compound & space group & case & method & remark & result \\
\hline
Ag$_{2}$CdSiTe$_{4}$ & I$\bar{4}$2m & V$_{\mathrm{Te}}$, at the allowed chemical potentials that minimize its formation energy & r2SCAN+rVV10 with HSE06 band edges & - & formation energy E$_{f}$ of the defect with charge +2 for a Fermi level at the top of the valence band 2.02 eV; formation energy E$_{f}$ of the defect with charge +1 for a Fermi level at the top of the valence band 2.32 eV; formation energy E$_{f}$ of the defect with charge -1 for a Fermi level at the top of the valence band 2.67 eV; formation energy E$_{f}$ of the defect with charge -2 for a Fermi level at the top of the valence band 3.58 eV \\
CsCl-type FeCo & - & isolated Nb impurity & r²SCAN & it replaces Fe & ΔH$_{soln}$ (at solute saturation) 0.79 eV; ΔV 6.5 Å³ per solute atom; solute magnetic moment -0.2 μB \\
GdBiO4 & C2/c & (110) surface, ending in O over Bi & r²SCAN & - & occupied surface-state energy referenced to the valence band top 0.52 eV; scalar surface stress ½ Tr f (positive if tensile) -0.3 N/m \\
Zr$_{3}$Sn$_{2}$Se$_{8}$ & C2/m & Al$_{\mathrm{Zr}}$, 2a (0, 0, 0) & HSE & - & transition level ε(0/-1) measured from the VBM 0.00 eV; transition level ε(0/-1) measured down from the CBM 0.90 eV \\
Nd$_{2}$NCl$_{3}$(010) surface & Pbcn & outermost layer 0.5 Cl (out of NCl), subsurface Nd, Cl, NCl$_{0.5}$ (out of NCl) and Cl, from the bulk band edges & HSE & 4f levels left out & conduction band minimum below the vacuum level 2.19 eV \\
sulvanite-type Cu$_{3}$NbS$_{4}$ & - & Mn$_{\mathrm{Nb}}$ & r2SCAN with HSE06 band edges & - & 0–0 transition energy for hole capture starting from charge state -1 1.78 eV; d$_{FC}$ (hole capture, initial charge state -1) 0.17 eV; mean phonon energy ħω for hole capture at q = -1 35 meV; lower bound on the Huang–Rhys factor S for hole capture in charge state -1 4.7; classical barrier for nonradiative hole capture in charge state -1 3.95 eV; luminescence band maximum for radiative capture of a hole by the defect with charge -1 1.62 eV \\
C40 NbSi$_{2}$ & - & isolated Ga impurity & r²SCAN & it replaces Si; with a chemical potential of -0.3 eV for the replaced atom & solution energy E$_{sol}$ (elemental solute reference) 0.06 eV \\
ZnMnS$_{2}$(11$\bar{2}$0) surface & P3m1 & outermost layer ZnMnS$_{2}$, subsurface ZnMnS$_{2}$ & r²SCAN & - & displacement of surface zinc atoms away from the middle of the slab -0.46 Å; displacement of surface manganese atoms away from the middle of the slab -0.36 Å \\